amorphous InGaZnO4 of low density (5.24 g/cm³), Zn atom (bonded to 4 O; 3.35 Å from the defect) at an O vacancy holding one H (charge +1; as H on metal; the missing O was bonded to 1 In, 1 Ga and 1 Zn; nearest metals Ga at 1.5 Å, Zn at 2.4 Å, In at 3.3 Å, Zn at 3.4 Å and Zn at 3.4 Å)
functional: r2SCAN
remark: such values missed their lab check; a learned potential made the glass
zinc-67 quadrupolar coupling C_Q: -21.0 MHz
η (EFG): 0.21